Computed values

compound  symmetry  functional  density of states within about 0.4 eV of the Fermi energy [states/eV per atom]
TiWN2  P-6  r2SCAN  0.148
HfReS2Se2  P3m1  PBE+D3(BJ)  0.438